{"formula": "NbV2Mo3Si2", "sg": "C2", "xc": "PET-MAD-S 1.6 (machine-learned potential)", "energy of mixing ΔE_mix (reference states: V3Mo3Si2 and Nb3Mo3Si2, both in space group R32) [meV/atom]": 26.78}